- reaction RhCp(CO)2* + O* → Rh(CO)2* + cyclo[CH(O)CHCHCHCH]* on Rh(211) precovered with 7.9 O per nm², 1.78 nm² cell: rev-vdW-DF2 (remark: the layer rearranges into a higher form than its reference, and a lower one may exist) length of the breaking Rh-C bond in the transition state 2.80 Å, C–O distance in the transition state, forming bond 1.87 Å, ν‡ (magnitude of the imaginary frequency, fixed slab) 434 cm⁻¹, q$_{Bader}$(ads) at the TS -0.67 e, ZPE correction to E$_{a}$,fwd 0.00 eV